First-principles data

At the r²SCAN level, a Si dangling bond (backed by three O) with added Cl near the interface of SiO2 on Si(001) (model 2) (2.6 Å into the amorphous SiO2 from interface 1) (remark: one site in one model; the site was built around H, so may be tight; a lower structure may be missing; not checked against measurements) shows an energy required to remove the Cl atom to a free neutral atom at fixed defect charge 0 of 4.62 eV, a binding energy relative to an isolated Cl atom with the Fermi level at the Si valence band maximum (positive = bound) of 4.62 eV, a binding energy relative to an isolated Cl atom with the Fermi level at Si midgap (positive = bound) of 4.62 eV and a chlorine binding energy referenced to the free atom for a Fermi level at the silicon conduction band edge (positive when bound) of 4.62 eV.